Simulation summary

Within r²SCAN, LiMoAs2O7 in No. 5 is found to have a magnetic moment of 0.00 μB/atom. Within r2SCAN+rVV10, TlAuS2 in No. 14 is found to have a magnetic moment of 0.00 μB/atom.